Calculations on β-beryllium iodide with r2SCAN+rVV10 yield a maximum phonon wavenumber of 498 cm^-1, an average phonon frequency ⟨ω⟩ of 196 cm^-1, a Debye temperature θD from the average phonon frequency of 375 K, a max. phononic bandgap width of 227 cm^-1, an E_ZPE of 36.4 meV atom⁻¹ and a specific heat at constant volume at 298 K of 0.254 J/(g K).